Calculated properties

Within rev-vdW-DF2, CH3 adsorbed on Mo(110) precovered with 1.1 PhMe per nm² (surface cell area 1.75 nm²) is found to have a shortest bond from adsorbate C to surface Mo of 2.30 Å and a longest C-H bond length within the adsorbate of 1.13 Å.